DFT results

crystal, symmetry, system, method, remark, result
β-silicon nitride, P63/m, "Si_N-H_i complex, 3-coordinate N site, mean N–Si bond length 1.74 Å, spin-only moments 0 μB (charge +2) and 1 μB (charge +1), charge +2 in a higher-lying local minimum", DFT-r2SCAN, "one charge is never the lowest (negative U); the pair isn't bound at some charges; from an extrapolated curve; such barriers missed their lab check, and real ones can be far lower", "electron capture barrier E_b (classical, CCD, initial charge state q = +2) 2.18 eV"
alpha-alumina, R-3c, "point defect Be_Al, spin state with total moment 2 μB for defect charge +1 and 1 μB for defect charge 0", DFT-HSE06, "from an extrapolated curve; such barriers missed their lab check, and real ones can be far lower", classical hole capture barrier at charge 0 from the configuration coordinate diagram 0.03 eV; Marcus barrier for hole capture in charge state 0 0.03 eV
diamond-cubic Ge, Fd-3m, "As on Ge's site next to Bi on Ge's site, net spin 1 μB at charge +1 and 0 μB at charge 0", DD-r²SCAN, "one charge is never the lowest (negative U); it has rearranged away from the named sites; the carrier changes its orbital on the way; one vibration describes it poorly; from an extrapolated curve; such barriers missed their lab check, and real ones can be far lower", "electron capture barrier E_b (classical, CCD, initial charge state q = +1) 0.00 eV; Marcus barrier height for electron trapping at the defect with charge +1 0.00 eV; Marcus barrier for hole capture in charge state 0 0.07 eV"
wurtzite aluminum nitride, P63mc, "point defect C_Al, spin state with total moment 1 μB for defect charge +2 and 0 μB for defect charge +1", DD-r²SCAN, "one vibration describes it poorly; such barriers missed their lab check, and real ones can be far lower", classical hole capture barrier at charge +1 from the configuration coordinate diagram 0.48 eV
IGZO, P2/m, "Mg_Zn-N_O complex, ordered-cation model, O site with local environment Ga×2, Zn×2, mean 2.03 Å, N↑ − N↓ equivalent to 1 μB at q = 0 and 0 μB at q = -1", DFT-r2SCAN, "the pair isn't bound at some charges; such barriers missed their lab check, and real ones can be far lower", "electron capture barrier E_b (classical, CCD, initial charge state q = 0) 0.06 eV; Marcus barrier height for electron trapping at the defect with charge 0 0.04 eV; Marcus barrier for hole capture in charge state -1 0.01 eV"
rutile (titanium dioxide), -, "point defect Os_Ti, spin state with total moment 1 μB for defect charge -1 and 0 μB for defect charge -2", DD-r²SCAN, "the spin is unsure; depends on the cell's size; such barriers missed their lab check, and real ones can be far lower", "electron capture barrier E_b (classical, CCD, initial charge state q = -1) 0.00 eV; Marcus barrier height for electron trapping at the defect with charge -1 0.00 eV"
m-zirconia, -, "point defect Au_Zr, spin state with total moment 1 μB for defect charge -4 and 0 μB for defect charge -5", HISS, "it has rearranged away from the named sites; one charge is never the lowest (negative U); an unsure charge correction; such barriers missed their lab check, and real ones can be far lower", "electron capture barrier E_b (classical, CCD, initial charge state q = -4) 0.00 eV; Marcus barrier height for electron trapping at the defect with charge -4 0.00 eV"
cubic boron arsenide, -, "point defect Bi_B, spin state with total moment 0 μB for defect charge +2 and 1 μB for defect charge +1", DFT-r2SCAN, "such barriers missed their lab check, and real ones can be far lower", classical hole capture barrier at charge +1 from the configuration coordinate diagram 0.11 eV; Marcus barrier for hole capture in charge state +1 0.11 eV
m-hafnium oxide, -, "N_O-N_O complex, O sites with 4 Hf ligands, mean bond length 2.20 Å, and 4 Hf ligands, mean bond length 2.20 Å, net spin moment 0 μB when the charge is 0 and 1 μB when it is -1, metastable geometry at charge 0", DFT-HSE06, "one charge is never the lowest (negative U); a lower electronic state was found; the carrier changes its orbital on the way; the host also self-traps holes; such barriers missed their lab check, and real ones can be far lower", classical hole capture barrier at charge -1 from the configuration coordinate diagram 0.06 eV; Marcus barrier for hole capture in charge state -1 0.00 eV
sphalerite-type cadmium telluride, -, "point defect Mo_Cd, spin state with total moment 2 μB for defect charge +2 and 3 μB for defect charge +1", DFT-HSE06, "from an extrapolated curve; such barriers missed their lab check, and real ones can be far lower", "electron capture barrier E_b (classical, CCD, initial charge state q = +2) 0.48 eV; classical hole capture barrier at charge +1 from the configuration coordinate diagram 0.00 eV"
HfZrO4, Pc, "S on O's site, on the O site with 2 Hf + 1 Zr neighbours at a mean 2.11 Å, net spin 1 μB at charge +1 and 0 μB at charge 0", DFT-r2SCAN, "one charge is never the lowest (negative U); such barriers missed their lab check, and real ones can be far lower", "electron capture barrier E_b (classical, CCD, initial charge state q = +1) 1.92 eV; Marcus barrier height for electron trapping at the defect with charge +1 2.23 eV"
beta-gallium oxide, C2/m, "Zr_Ga-V_Ga complex, on the 4-fold O-coordinated Ga site (mean Ga–O 1.84 Å) and the 6-fold O-coordinated Ga site (mean Ga–O 2.00 Å), magnetic moment 1 μB in the -1 charge state and 0 μB in the -2 state, metastable configuration for charges -1 and -2", DD-r²SCAN, "one charge is never the lowest (negative U); such barriers missed their lab check, and real ones can be far lower", "electron capture barrier E_b (classical, CCD, initial charge state q = -1) 0.29 eV; Marcus barrier height for electron trapping at the defect with charge -1 0.29 eV"
cubic boron nitride, -, "point defect Cr_B, spin state with total moment 3 μB for defect charge 0 and 4 μB for defect charge -1", DFT-r2SCAN, "the carrier changes its orbital on the way; from an extrapolated curve; such barriers missed their lab check, and real ones can be far lower", "electron capture barrier E_b (classical, CCD, initial charge state q = 0) 0.17 eV"
hexagonal lanthanum oxide, -, "point defect Co_La, spin state with total moment 4 μB for defect charge 0 and 3 μB for defect charge -1", DFT-HSE06, "such barriers missed their lab check, and real ones can be far lower", "electron capture barrier E_b (classical, CCD, initial charge state q = 0) 0.79 eV; Marcus barrier height for electron trapping at the defect with charge 0 0.68 eV"
alpha-quartz silica, -, "F_O-Mg_Si complex, spin state with total moment 0 μB for defect charge +1 and 1 μB for defect charge 0", HISS, "it has rearranged away from the named sites; a lower electronic state was found; one vibration describes it poorly; from an extrapolated curve; such barriers missed their lab check, and real ones can be far lower", "electron capture barrier E_b (classical, CCD, initial charge state q = +1) 0.08 eV"
beta-silicon carbide, -, "point defect O_C, spin state with total moment 0 μB for defect charge +2 and 1 μB for defect charge +1", DD-r²SCAN, "such barriers missed their lab check, and real ones can be far lower", "electron capture barrier E_b (classical, CCD, initial charge state q = +2) 0.28 eV; Marcus barrier height for electron trapping at the defect with charge +2 0.26 eV"
diamond cubic silicon, -, "C_i-F_i complex, spin state with total moment 1 μB for defect charge 0 and 0 μB for defect charge -1", HISS, "such barriers missed their lab check, and real ones can be far lower", "electron capture barrier E_b (classical, CCD, initial charge state q = 0) 0.16 eV; Marcus barrier height for electron trapping at the defect with charge 0 0.16 eV; Marcus barrier for hole capture in charge state -1 1.30 eV"
tetragonal SrTiO3, I4/mcm, "Rh on Ti's site, net spin 3 μB at charge +2 and 2 μB at charge +1", DFT-r2SCAN, "the carrier changes its orbital on the way; depends on the cell's size; may include a distortion of the host itself; such barriers missed their lab check, and real ones can be far lower", classical hole capture barrier at charge +1 from the configuration coordinate diagram 0.05 eV
wurtzite gallium nitride, -, "P_N-V_N complex, total magnetic moment 0 μB for q = +1 and 1 μB for q = 0, metastable configuration at q = +1", DFT-HSE06, "such barriers missed their lab check, and real ones can be far lower", "electron capture barrier E_b (classical, CCD, initial charge state q = +1) 0.02 eV; Marcus barrier height for electron trapping at the defect with charge +1 0.02 eV; classical hole capture barrier at charge 0 from the configuration coordinate diagram 1.54 eV; Marcus barrier for hole capture in charge state 0 1.26 eV"
zincblende SiGe, -, "point defect Au_Si, atomically ordered alloy, net magnetization 0 μB/cell (q = -1), 1 μB/cell (q = -2)", HISS, "the spin is unsure; the same atoms are lower as another defect; such barriers missed their lab check, and real ones can be far lower", "electron capture barrier E_b (classical, CCD, initial charge state q = -1) 0.03 eV; Marcus barrier height for electron trapping at the defect with charge -1 0.03 eV; Marcus barrier for hole capture in charge state -2 2.22 eV"
cubic yttrium oxide, -, "point defect Si_Y, Y site surrounded by 6 O atoms averaging 2.28 Å away, m_tot(q = +2) = 1 μB, m_tot(q = +1) = 0 μB", DFT-r2SCAN, "such barriers missed their lab check, and real ones can be far lower", "electron capture barrier E_b (classical, CCD, initial charge state q = +2) 2.36 eV"
wurtzite ZnO, P63mc, "As on Zn's site, net spin 0 μB at charge +3 and 1 μB at charge +2", HISS, "one charge is never the lowest (negative U); from an extrapolated curve; such barriers missed their lab check, and real ones can be far lower", "electron capture barrier E_b (classical, CCD, initial charge state q = +3) 0.19 eV; Marcus barrier height for electron trapping at the defect with charge +3 0.22 eV; Marcus barrier for hole capture in charge state +2 0.21 eV"
rutile germanium dioxide, P42/mnm, "point defect Hg_Ge, spin state with total moment 2 μB for defect charge 0 and 1 μB for defect charge -1", DFT-HSE06, "from an extrapolated curve; such barriers missed their lab check, and real ones can be far lower", "electron capture barrier E_b (classical, CCD, initial charge state q = 0) 0.43 eV"
2H-MoS2, P63/mmc, "interstitial H, net spin 0 μB at charge +1 and 1 μB at charge 0", DFT-r2SCAN, "one vibration describes it poorly; such barriers missed their lab check, and real ones can be far lower", classical hole capture barrier at charge 0 from the configuration coordinate diagram 0.01 eV